Computed values

When an O atom (bonded to 1 In, 1 Ga and 1 Zn; 3.04 Å from the defect) at an O vacancy (charge 0; the missing O was bonded to 1 In, 1 Ga and 1 Zn; nearest metals Ga at 1.7 Å, Zn at 1.8 Å, In at 2.4 Å, Zn at 3.2 Å and In at 3.4 Å) in non-crystalline InGaZnO₄ is calculated with r2SCAN (remark: such values missed their lab check; a learned potential made the glass; the sign means little, as η is near 1), the ¹⁷O quadrupolar coupling constant C_Q is -5.40 MHz and the η (EFG) is 0.91.
We ran rev-vdW-DF2 on O_Se in free-standing puckered monolayer GeSe (remark: a lower bound, as the guest's own compounds aren't counted; not checked against measurements) and found that its formation energy at q = 0 under germanium-rich conditions with O₂ gas as the oxygen source is -1.77 eV and its formation energy at q = 0 under selenium-rich conditions with O₂ gas as the oxygen source is -1.47 eV.
When a bilayer of GaSe-type In2SSe (Se-In-In-S from the bottom) on InSe in AbbA AccA stacking (atomic planes listed from the bottom, A/B/C for anions, layers strained to share one in-plane unit cell) is calculated with rev-vdW-DF2 (remark: not checked against measurements), the Δφ (electrostatic potential in vacuum, above minus below) is -233.1 mV.
We ran B3LYP-D4/C-PCM with no outer waters on the uncharged aqueous species [Sr(OH)₂(H₂O)₆] (distorted square antiprismatic, singlet) and found that its O–H bond length for the most positively charged H is 0.970 Å, its ZPE is 422.9 kJ mol⁻¹ and its coordination number of Sr is 8.